DFT results

PdCoAs (P4/nmm) | HSE06 (remark: doubtful: it includes the strain energy of another functional's geometry) | heat of formation -0.28 eV/atom
TiSnPtSe6 (P3m1), -1% uniaxial strain along [1-100] | rev-vdW-DF2 | mean atomic volume 23.0 Å³/atom
ordered HfSe$_{1.8}$Te$_{0.2}$ (P3m1), -1% (0001) biaxial strain | r2SCAN+D3(BJ) | N(E) within ~0.4 eV of E$_{F}$ 0.148 states/eV per atom | E$_{strained}$ − E$_{unstrained}$ 2.495 meV/atom | mean in-plane stress (negative in compression) -1.468 GPa
Ru$_{2}$BC$_{3}$ (Fmm2) | GGA-PBEsol | mean atomic volume 8.7 Å³/atom